{"formula": "reaction Rh(CH2CHCHCH2)(Cp)* + O* → Rh(CH2CHCHCH2)* + cyclo[CH(O)CHCHCHCH]* on Rh(111) precovered with 10.2 O per nm²", "case": "in-plane cell area 1.57 nm²", "xc": "rev-vdW-DF2", "remark": "the barrier may be too high, as the path starts above the reactants' lowest state; the barrier may be too low, as DFT didn't follow the whole path; DFT didn't follow the whole path", "stretched Rh-C bond length in the TS geometry (bond breaking) [Å]": 2.36, "C–O distance in the transition state, forming bond [Å]": 1.92, "magnitude of the TS imaginary frequency with the slab atoms held fixed [cm^-1]": 385, "total net Bader charge of the adsorbed species in the TS geometry [e]": -0.04, "ZPE correction to the forward barrier [eV]": -0.06}